DFT results

| compound | method | remark | reaction threshold energy from thermochemistry at 0 K [eV] |
|---|---|---|---|
| gas-phase DI channel e⁻ + RuF3Cl → 2e⁻ + RuF2Cl⁺ + F | CCSD(T)//ωB97X-D3(BJ) | not checked against measurements; some of this molecule's thresholds have a large triples correction; a ground state's spin is unsure | 13.44 |
| gas-phase dissociative attachment (e + BCl(AsH3) → Cl + B(AsH3)⁻, anion made up of weakly associated fragments) | B2GP-PLYP-D3(BJ)//ωB97X-D3(BJ) | not checked against measurements; the neutral has a lower form | 4.13 |
| gas-phase dissociative ionization e⁻ + Rh(MeCp)(C2H4) → Rh(C2H4) + MeCp⁺ + 2 e⁻ | ωB97M-V//ωB97X-D3(BJ) | not checked against measurements; a ground state's spin is unsure | 11.14 |
| gas-phase ion-pair formation e⁻ + SiMe2(SiMe3) → SiMe2⁻ + SiMe3⁺ + e⁻ | CCSD(T)//ωB97X-D3(BJ) | not checked against measurements | 8.16 |